According to transition-state theory on r²SCAN+rVV10, the reaction C2H5S* + H2O → EtSH + OH* at a full inhibitor layer of ethanethiol (bound by EtSH → C2H5S* + ½ H2; 6.1 per nm²) on bare copper(111) (1.48 nm² cell, gas at 10 Pa) (remark: this method missed its lab check on layers' densities and losses) has an Arrhenius activation energy for product desorption into the gas phase at 250 °C of 0.85 eV, a log10 of the product desorption prefactor in s⁻¹ (250 °C) of 17.4 and a log10 of the first-order rate constant for desorption of the gaseous product in s⁻¹ at 250 °C of 9.2.
According to a mean-field microkinetic model on rev-vdW-DF2 (worse than guessing on published processes), thermal ALD of CoAl on Al/Co-terminated CoAl(110) from Co(iPr-amd)2, then Al(C2H5)3 (doses: 10 Pa for 2 s then 100 Pa for 10 s, with 5 s purges, iPr-amd: N,N'-diisopropylacetamidinate) (remark: this model missed its lab check; the precursor already loosens a ligand as it lands; the model has no sink for the precursor's carbon, so any that stays limits growth; the cycles deposit an excess of the co-reactant's metal, with solid AlN favoured; the co-reactant alone keeps depositing its own metal) has a net Al deposition per ALD cycle at 300 °C of 2.9 atoms/nm² and a net Co deposition per ALD cycle at 300 °C of 0.00 atoms/nm².
At the r²SCAN+rVV10//rev-vdW-DF2 level, CH$_3$CH adsorbed on the Al-terminated θ-CuAl$_2$(001) surface (remark: the same calculation in rev-vdW-DF2 missed its lab check) shows a ΔE$_{form}$ (ref. CH$_4$(g) and H$_2$(g)) of 1.06 eV.
According to PBEsol, Zn and Zr co-doped wurtzite GaN (25% and 25% of cation sites, respectively) (stress-free, one quasi-random Ga24Zn12Zr12N48 cell, uniform polarization reversal through the layered hexagonal structure) (remark: the same calculation in r2SCAN+rVV10 missed its lab check; real films switch at far lower fields) has an E$_c$ (intrinsic, max. path slope, forward) of 16.3 MV/cm and an intrinsic E$_c$ from the steepest slope of the path (backward) of 16.9 MV/cm.
At the r2SCAN level, V_O defect in amorphous InGaZnO$_4$ (168-atom sample no. 4) (remark: a learned potential made the glass; not checked against measurements) shows an effective long-range hopping barrier with the deepest site as energy zero, charge +2 of 1.48 eV.
At the PBEsol on r²SCAN+rVV10 geometries level, Be in place of Zn at the 180° domain wall on (21-30) in wurtzite ZnO (an IDB* with a kink every 2½ cells, whose step moves those kinks, charge 0, one defect per 89 Å² of wall) (remark: not checked against measurements) shows an E$_{bind}$ (defect–wall, positive when attractive) of 0.093 eV and an absolute domain-to-domain energy difference of the defect of 0.000 eV.
According to r²SCAN+rVV10, a Cl atom (in ClSi; bonded to Si) of reacted SiCl2 (split into ClSi (on Si) and Cl (on Si)) on p(2×2) asymmetric-dimer reconstruction of clean Si(100) (coverage 0.85 per nm²) (remark: other products may be lower) has a d_Cl-Si of 2.07 Å and a Δz above the uppermost heavy atom of the adsorbate-free surface of 1.4 Å.
At the PBEsol level, the band of the C-H stretch of CH bonded to two C and Hf (5 modes per cell) at the reacting site before the step O-H* + O-Hf(C5H5)(NMe2)2* → (O)2Hf(C5H5)(NMe2)* + HNMe2 (earlier: HfCp(NMe2)3 binds at O-H and loses NMe2 as HNMe2) on amorphous SiO2 with 4.1 OH per nm² (1.5 nm² cell) (remark: not checked against measurements; one small patch, and a learned potential made the glass) shows a surface-normal component of the infrared intensity per cell of 1.4 km/mol.
At the PBE0-D3(BJ)//ωB97X-D3(BJ) level, electron-impact ion-pair formation from gas-phase PFCl giving PCl⁺ and F⁻ (remark: not checked against measurements) shows a 0 K thermochemical threshold energy of 10.80 eV.
According to scalar-relativistic CCSD(T), the Ne–Ti pair (neutral atoms, isolated) (lowest electronic state found, relative to the separate atoms) (remark: not checked against measurements) has an E$_{int}$ at R = 0.9 Å of 69.48 eV, an E$_{int}$ at R = 1 Å of 46.89 eV, an E$_{int}$ at R = 1.1 Å of 31.19 eV, an E$_{int}$ at R = 1.2 Å of 20.37 eV, an E$_{int}$ at R = 1.3 Å of 13.18 eV and an E$_{int}$ at R = 1.4 Å of 8.548 eV.
According to LDA on rescaled PBEsol geometries, the (112) CoSi$_2$ surface (fluorite structure, unreconstructed, terrace ending in a whole Si-Co-Si layer, vicinal to (111), third lowest-energy edge termination in PBEsol at midway chemical potentials, whose least coordinated atom is Co with 4 neighbours, with 1 fewer Si atom per period than the crystal and its terraces would have) (remark: not checked against measurements) has a work function Φ of 4.67 eV.
At the r²SCAN+rVV10//rev-vdW-DF2 level, the elementary step CH$_3$NC(CH$_2$)O* + * → CH$_3$NC(CH)O* + H* on Ru(10-11) (remark: the same calculation in rev-vdW-DF2 missed its lab check) shows an activation energy (E$_a$) relative to the adsorbed reactant state of 0.54 eV.
According to HSE06, an N vacancy near the interface of SiO2 on Si3N4 (6.2 Å into the amorphous Si3N4 from interface 2, at a site bonded to 3 Si, Fermi level at the VBM of amorphous Si3N4, against N2 molecules) (remark: one site in one model; not checked against measurements) has a formation energy, charge state +2 of 1.66 eV, a formation energy, charge state 0 of 3.96 eV, a formation energy, charge state -1 of 6.70 eV, a formation energy, charge state -2 of 9.98 eV and a formation energy, charge state -3 of 13.21 eV.
At the r²SCAN on HSE06 geometries level, a hydrogen interstitial defect next to a germanium atom occupying an aluminum lattice site in sapphire (Al$_2$O$_3$) (charge -1, spin 1/2, about C3 symmetry, nucleus: O with 4 Al at 1.88 to 1.99 Å and 1 H at 2.05 Å, 3.1 Å from the atom with the most spin, mean of 3 alike) (remark: in a test radical the isotropic part was over 25% off the all-electron value) shows an isotropic hyperfine interaction with the oxygen-17 nucleus of -7.08 MHz and a ¹⁷O dipolar hyperfine coupling T (A∥ = a$_{iso}$ + 2T) of -1.70 MHz.
According to r²SCAN+rVV10, wurtzite AlN alloyed with B at 4.17% of the cation sites ((0001) film at -3% biaxial strain, one quasi-random Al46B2N48 cell) has an effective coordination number of Al of 4.0, a mean bond length of aluminum atoms of 1.857 Å, an effective coordination number of B of 4.0, a mean bond length of boron atoms of 1.638 Å, an effective coordination number of N of 3.9 and a mean bond length of nitrogen atoms of 1.841 Å.
According to CCSD(T)//ωB97X-D3(BJ), electron-impact ion-pair formation from gas-phase SnCl$_2$I giving SnCl$_2$⁺ and I⁻ (remark: not checked against measurements) has a 0 K thermochemical threshold energy of 7.75 eV.